DFT results

Q: What does LAK on r2SCAN geometries give for an In atom (bonded to 5 O; to 6 O without the defect; 2.96 Å from the defect) at an O vacancy holding two H (charge 0; as two H on metals; the missing O was bonded to 2 In, 1 Ga and 1 Zn; nearest metals Ga at 1.7 Å, Zn at 2.1 Å, In at 2.5 Å, In at 2.8 Å and Ga at 2.9 Å) in amorphous InGaZnO4 with a low mass density of 5.53 g cm⁻³ (remark: such values missed their lab check, which had only other elements; a learned potential made the glass)?
A: The quadrupole coupling C_Q of ¹¹⁵In is -154 MHz.